Simulation summary

PBE0 run on tetragonal Ba4O(O2)3 (P4mm, #99) finished: mean atomic volume = 18 Å3/atom
r2SCAN+U run on Cu3SnTa3O11 (R-3c) finished: mean atomic volume = 12 Å3/atom
HSE run on orthorhombic Mo3O8 (Cmmm, #65) finished: mean atomic volume = 13 Å3/atom
r2SCANh run on triclinic Ba6Mo5O20(BO3) (P-1, #2) finished: mean atomic volume = 17 Å3/atom
HSEsol run on tetragonal AgMg2GaSe4 (I-42m, #121) finished: mean atomic volume = 25 Å3/atom
r2SCAN+rVV10 run on rhombohedral KLaTeSe (R3m, #160) finished: mean atomic volume = 35 Å3/atom
r²SCAN run on triclinic La2Y68Hf3Mo11O144 (P1, #1) finished: mean atomic volume = 14 Å3/atom
r²SCAN run on orthorhombic BeAl2SiN4 (Pna21, #33) finished: mean atomic volume = 9 Å3/atom